Calculated properties

Calculations on hexagonal Al2NiTa6 (space group No. 189) with r2SCAN yield a volume of 16.7 Å3/atom. With r2SCAN, we obtain for tetragonal Cu3Ga4IrLa2 (space group No. 115) a bulk modulus B_0 of 101 GPa.